{"compound": "Ti-Mn-Fe-Co compound TiMnFe₂Co₄", "space_group": "I4/mmm", "system": "transition: Curie", "method": "PBE linear response", "Curie-Weiss temperature by linear response [K]": 1171, "magnon bandwidth by linear response [meV]": 1068, "spin-wave stiffness by linear response [meV Å²]": 433}
{"compound": "manganese scandium tantalum oxide (Mn₂ScTaO₆)", "space_group": "R3", "method": "r²SCAN+U", "calculated least direct gap [eV]": 3.28}